With r2SCAN, we obtain for an O atom (bonded to 1 In, 2 Ga and 1 Zn; to 2 Ga and 1 Zn without the defect; 3.46 Å from the defect) at interstitial H (charge -1; as a hydroxyl; nearest metals Ga at 2.5 Å, In at 2.8 Å, Zn at 3.1 Å, Ga at 3.2 Å and Zn at 5.4 Å) in amorphous InGaZnO4 of low density (5.24 g/cm³) (remark: not checked against measurements; a learned potential made the glass; it may ionize in a larger cell; metals trap two of the electrons, and in HSE06 such forms are almost never as stable as charge +1; includes a lasting rearrangement of the glass; without the cell's charged background, about 0.2 eV higher per unit of positive charge; with the core hole its sign may differ) an initial-state O 1s binding-energy shift (relative to its element's mean in the defect-free film) of 0.48 eV and an initial-state O 1s binding-energy shift (relative to the same atom without the defect) of 0.72 eV.